| compound | symmetry | case | method | remark | result |
|---|---|---|---|---|---|
| GaP | I4/m | at 1 GPa | DFT-r2SCAN | - | density of states within about 0.2 eV of the Fermi level 0.338 states/eV per atom |
| Pd2Cd5Ag | Cmmm | - | DFT-HSE06 | - | density of states within about 0.2 eV of the Fermi level 0.279 states/eV per atom |
| TiV3 | P4/mmm | - | DFT-r2SCAN | - | density of states within about 0.2 eV of the Fermi level 1.908 states/eV per atom; mean Fermi velocity 3.148 10⁵ m/s |
| Zr3HfCN3 | Amm2 | - | DFT (LDA) | - | density of states within about 0.2 eV of the Fermi level 0.281 states/eV per atom |
| ZrAgGa2 | P4/mmm | at 3 GPa | rev-vdW-DF2 | - | density of states within about 0.2 eV of the Fermi level 0.357 states/eV per atom; mean Fermi velocity 6.273 10⁵ m/s |
| Cu5Al | P-62m | - | rev-vdW-DF2 | - | density of states within about 0.2 eV of the Fermi level 0.289 states/eV per atom |
| SrPdZn2In | Imm2 | - | DFT (LDA) | - | density of states within about 0.2 eV of the Fermi level 0.536 states/eV per atom |
| VPd2Zn | P4/mmm | - | LDA+SOC | - | density of states within about 0.2 eV of the Fermi level 0.621 states/eV per atom; mean Fermi velocity 4.103 10⁵ m/s |
| Ta6GaSi | Pm-3 | - | SG4 | - | density of states within about 0.2 eV of the Fermi level 1.213 states/eV per atom |
| BaYZn2Ge2 | P-3m1 | - | DFT-HSE06 | - | density of states within about 0.2 eV of the Fermi level 0.512 states/eV per atom |
| ordered Hf0.5Zr0.5STe | P-3m1 | - | vdW-DF | - | density of states within about 0.2 eV of the Fermi level 0.311 states/eV per atom |
| BaIrF6 | R-3m | - | DFT (LDA) | - | density of states within about 0.2 eV of the Fermi level 0.940 states/eV per atom; spin polarisation near the Fermi level -94.08 %; largest spin moment on one atom 0.676 μB; shear modulus (Hill average) 29.84 GPa; Young's modulus (Hill average) 81.08 GPa; elastic constant C11 150.9 GPa |
| Sc4AuCu3 | P4/mmm | - | DFT-HSE06 | - | density of states within about 0.2 eV of the Fermi level 0.560 states/eV per atom |
| TiNbAl | P63/mmc | - | DFT (LDA) | - | density of states within about 0.2 eV of the Fermi level 0.480 states/eV per atom |
| Ag3Si | Cmmm | - | r2SCAN+SOC | - | density of states within about 0.2 eV of the Fermi level 0.312 states/eV per atom |
| Ta3WMo2 | P4/mmm | - | MS-B86bl | - | density of states within about 0.2 eV of the Fermi level 0.679 states/eV per atom |
| CaRu2GeAs | I4mm | -0.5% biaxial strain in the (100) plane | r2SCAN-L | - | density of states within about 0.2 eV of the Fermi level 0.548 states/eV per atom; energy relative to the unstrained cell 0.724 meV/atom; mean in-plane stress, positive in tension -0.945 GPa |
| Ba2N2Cl | C2/c | - | DFT-r2SCAN | - | density of states within about 0.2 eV of the Fermi level 0.435 states/eV per atom |
| Ti3Mo5 | P-4m2 | - | DFT-HSE06 | - | density of states within about 0.2 eV of the Fermi level 0.951 states/eV per atom |
| AuCuSb | F-43m | - | DFT-HSE06 | - | density of states within about 0.2 eV of the Fermi level 0.296 states/eV per atom; mean Fermi velocity 11.12 10⁵ m/s |
| TiZr2Al | I4/mmm | - | rev-vdW-DF2 | - | density of states within about 0.2 eV of the Fermi level 1.016 states/eV per atom; mean Fermi velocity 2.828 10⁵ m/s |
| CdSe | Fm-3m | at 2 GPa | DFT-r2SCAN | doubtful: the average over energy may be far from the value at the Fermi level itself, and can even change the other way | density of states within about 0.2 eV of the Fermi level 0.169 states/eV per atom; mean Fermi velocity 3.216 10⁵ m/s |
| NbNi | P4/mmm | on the lattice of NbPt | DFT-PBEsol | - | density of states within about 0.2 eV of the Fermi level 1.012 states/eV per atom; mean Fermi velocity 4.013 10⁵ m/s; largest spin moment on one atom 0.000 μB |
| AgCuIn | I4mm | - | DFT-r2SCAN | - | density of states within about 0.2 eV of the Fermi level 0.234 states/eV per atom; mean Fermi velocity 12.64 10⁵ m/s |